compound; space group; method; total magnetic moment per atom [μB/atom]
Sc2AsP; I41/amd; r²SCAN; 0.00
PbMn2Ti3O12; P-421m; r2SCAN+U; 0.00
ScMgIr2; Fm-3m; r²SCAN; 0.00
Th3P4 (thorium phosphide); I-43d; r²SCAN; 0.00
CaLaAlGeN4; I-4; HSE; 0.00
TaNiGa intermetallic; Pnma; r²SCAN; 0.00
Zr4Ni4SnGe3 (zirconium nickel tin germanide); P-43m; r2SCAN+rVV10; 0.00
Zr24AsO47; P1; GGA-PBEsol; 0.00
Al3O3(PO4); P21/c; r²SCAN; 0.00
Na3IrAu2Sn3 intermetallic; P-62m; r²SCAN; 0.00
Sr3TeO6; Pa-3; GGA-PBEsol; 0.00
BaSnO2 (barium tin oxide); C2/c; r²SCAN; 0.00